## Mo(C6H6)2(NH3) adsorbed on Mo/N-terminated β-Mo2N(001)
rev-vdW-DF2 results
d(Mo_ads–N_surf), shortest: 1.96 Å
shortest Mo-Mo bond length at the adsorbate/surface interface: 2.61 Å
d(C_ads–Mo_surf), shortest: 2.21 Å
d(H_ads–Mo_surf), shortest: 2.05 Å
longest Mo–C bond in the adsorbed species: 2.49 Å
length of the Mo–H bond in the adsorbed state: 2.04 Å